{"compound": "reaction Ru(C6H6)(chd)* → Ru(chd)* + C6H6* on Ru(0001) precovered with 7.5 H per nm²", "system": "1.59 nm² cell, chd: 1,3-cyclohexadiene", "method": "rev-vdW-DF2", "remark": "this method missed its lab check on clean surfaces' barriers; the path may rise further; any barrier to entering the layer is left out; only an estimate, as no saddle converged", "energy of the transition state relative to the gas-phase reactant [eV]": -0.63}
{"compound": "the reaction O2* → 2 O* on Rh(111) precovered with 6.0 O per nm²", "system": "1.01 nm² cell", "method": "optB88-vdW//rev-vdW-DF2", "remark": "the same calculation in rev-vdW-DF2 missed its lab check on clean surfaces' barriers; any barrier to entering the layer is left out", "energy of the transition state relative to the gas-phase reactant [eV]": -0.96}
{"compound": "Si2H6* → 2 SiH3* step on Mo(110) bearing an adlayer of 2.9 (CH3)3CN/nm²", "system": "1.75 nm² surface supercell", "method": "r2SCAN+rVV10//rev-vdW-DF2", "remark": "the same calculation in rev-vdW-DF2 missed its lab check on clean surfaces' barriers; the path may rise further; any barrier to entering the layer is left out; only an estimate, as no saddle converged", "energy of the transition state relative to the gas-phase reactant [eV]": -0.08}